Calculated properties

a-In-Zn-O (cation ratio In:Zn = 1:3), Zn atom (bonded to 4 O; 3.49 Å from the defect) at an O vacancy holding one H (charge +1; as H on metal; the missing O was bonded to 4 Zn; nearest metals Zn at 1.9 Å, Zn at 2.0 Å, Zn at 2.1 Å, Zn at 2.7 Å and Zn at 3.4 Å); HSE06 on r²SCAN geometries (remark: such values missed their lab check; a learned potential made the glass); C_Q(⁶⁷Zn) -20.1 MHz
elementary step *Al(CH3)3 + *RuF5 → *Al(CH3)3F + *RuF4 on the Ru(0001) surface; harmonic transition-state theory on RPBE//rev-vdW-DF2 (remark: a bond is so stretched that an adsorbate may be little more than its pieces; a pose with a barely broken bond is lower; a lower path, on which other bonds change too, may exist; the barrier may be far too high, as the top wasn't joined to the reactant; no saddle, as the path falls straight to the products; further bonds break past the saddle); log10 k_b (s⁻¹ per site, unit coverages) at 300 °C -9.0
the reaction MoO2(acac)2* → MoO2(CH3C(O)CHC(CH2)O)(acac)* + H* on Mo(321) precovered with 5.4 Al per nm², 1.67 nm² cell, acac: acetylacetonate; RPBE//rev-vdW-DF2 (remark: the clean surface was searched harder than the layer); transition-state energy relative to that on the clean surface, both referenced to the gas phase 0.58 eV
gaseous GaMe(PH3), name: methyl(phosphine)gallium; G0W0@ωB97X-D3(BJ)//ωB97X-D3(BJ) (remark: not checked against measurements); vertical ionization energy from occupied level 2 (counted from the HOMO, degenerate levels as one) 10.4 eV; vertical ionization energy from occupied level 3 (counted from the HOMO, degenerate levels as one) 12.9 eV; vertical ionization energy from occupied level 4 (counted from the HOMO, degenerate levels as one) 13.2 eV; vertical ionization energy from occupied level 5 (counted from the HOMO, degenerate levels as one) 14.3 eV; vertical ionization energy from occupied level 6 (counted from the HOMO, degenerate levels as one) 21.2 eV; vertical ionization energy from occupied level 7 (counted from the HOMO, degenerate levels as one) 21.5 eV
bare Ge(100)-p(2×2), buckled-dimer reconstruction, reaction SiCl4 → SiCl3* + Cl* (dissociative adsorption), 1.28 nm² cell; rev-vdW-DF2//r²SCAN+rVV10 (remark: r2SCAN+rVV10 missed its lab check on barriers); E_a (relative to the adsorbed state) 0.41 eV; apparent barrier referenced to separated reactants 0.02 eV; reverse activation energy 1.34 eV; max(E_j − E_i) over all states i and later states j of the reaction path 0.41 eV
polar o-HfO2 co-doped with cation-site La (3.12%) and anion-site H (1.56%), stress-free, one quasi-random Hf31LaO63H cell; HSE06 (remark: not checked against measurements); computed band-gap energy (counting any defect levels) 5.91 eV
Ti (P63/mmc), freestanding nanowire (growth direction [10-10], diameter 0.78 nm), 14 atoms per repeat; r2SCAN; fraction of bulk bonds broken in the ideal cut (bond cutoff 3.45 Å) 36 %; undercoordinated atom fraction (as cut, before relaxation) 93 %
HfZrO4 (Pc), aluminum–lanthanum complex (Al_{Hf}–La_{Hf}), polar orthorhombic phase, Hf and Zr in alternate (001) planes, charge -1, spin 1/2, about C1 symmetry, nucleus: Zr with 7 O at 2.02 to 2.28 Å, 2.28 Å from the atom with the most spin; PBEsol on HSE06 geometries (remark: this charge is never the stable one; the isotropic part is numerically unsure by about 3 MHz; the isotropic part lacks core polarization); ⁹¹Zr Fermi contact term A_iso 5.08 MHz
the reaction SiHCl3* → SiHCl2* + Cl* on Si-terminated NbSi2(10-12) precovered with 11.7 F per nm², 1.53 nm² cell; optB88-vdW//rev-vdW-DF2 (remark: the same calculation in rev-vdW-DF2 missed its lab check on clean surfaces' barriers; the layer has a lower arrangement that the search missed; the barrier may be too high, as the path starts above the reactants' lowest state; the surface itself rearranges; counts from the reactant's rearranged layer; the top may be too high, as its layer is in a higher form than the reactant's; may include a further rebuilding of the surface; the clean surface's value is doubtful); transition-state energy relative to that on the clean surface, both referenced to the gas phase 1.41 eV
Mg3CdTe4 (P-43m), vanadium atom occupying a cadmium lattice site, an ordered alloy; HSE06; shortest V–Te separation, defect charge +1 2.68 Å; off-center displacement of V (charge state +1) 0.01 Å
gaseous GeMe(OMe)2, name: dimethoxo(methyl)germanium; binary-encounter-Bethe (BEB) theory on G0W0 levels//ωB97X-D3(BJ) (remark: not checked against measurements); k_ion (Maxwellian electrons, k_BT = 2 eV) 4.4e-16 m³/s; k_ion (Maxwellian electrons, k_BT = 3 eV) 3.3e-15 m³/s; k_ion (Maxwellian electrons, k_BT = 5 eV) 2.1e-14 m³/s; k_ion (Maxwellian electrons, k_BT = 10 eV) 1.1e-13 m³/s
Si(100)-(2×1)-H phase with all dimers doubly occupied as H–Si–Si–H, band of the antisymmetric B-H stretch of BH2 bonded to B (one mode per cell) at the reacting site after the step Si-H* + B2H6 → Si-B2H5* + H2, 1.2 nm² cell; r²SCAN+rVV10 (remark: not checked against measurements; the product may have lower forms); IR intensity per cell with the field normal to the surface 49 km/mol